Computed values

clean Mo(110), surface Mo atom (bonded to 10 Mo, and to N and Ta of the adsorbate; 0.2 Å above the adsorbate-free surface's top heavy atom; one of 3 alike) beside intact adsorbed Ta(NMe2)5, coverage 0.89 per nm² by r2SCAN+rVV10 (remark: partly dissociated, with a bond stretched by over 18%; at best metastable, as a reacted form is lower) -> minimum bond distance r_min(Mo–Mo) 2.66 Å, longest Mo–Mo bond length 3.21 Å, Mo–N bond length to the adsorbate 2.30 Å, Mo–Ta bond length to the adsorbate 2.93 Å